First-principles data

- the aqueous oxidation of the Si-H bond of Si(SiH3)(OH)2-H (a cluster model of silicon) by H2O2 with HF, 3 further explicit waters, etchant at 1 mol/L, its parts already together, multistep oxidation: ωB97M-V/SMD//B3LYP-D4 (remark: this method missed its lab check; probably too high, as this functional overestimates saddles with a long O-O bond) electronic energy of the second transition state relative to the separated reactants (H-O forms, Si-H breaks, O-O breaks and 2 H transfers) 63.4 kJ/mol
- F⁻ attack on a MoO2(OH)-OMoO2OH cluster representing MoO3 with Mo–O bond rupture in aqueous medium, no further explicit waters, etchant at 1 mol/L, a path on which the metal first binds the new group: ωB97M-V/SMD//B3LYP-D4 (remark: this method missed its lab check; the vibrations don't confirm a saddle; includes the metal's uptake of water; the metal may hold too few waters; with so few waters the separated reactants lie too high, so the etchant seems too reactive; forms with a further bridge, which can be much lower, were left out) electronic energy of the second transition state (Mo–O bond breaking) with respect to the isolated reactants -111.3 kJ/mol